Simulation summary

[PET-OMat-S+D3(BJ) (machine-learned potential)] SnPtS4 (P2/m) (remark: without LO-TO splitting): top zone-centre optical mode = 337 1/cm